Computed values

1. Ta₂W₂Mo₃ (space group C2/m), -1.6% biaxial strain in the (001) plane: EAM (force field) ΔE vs. the undeformed cell 11.61 meV/atom, half-trace of the in-plane stress tensor (compression negative) -7.184 GPa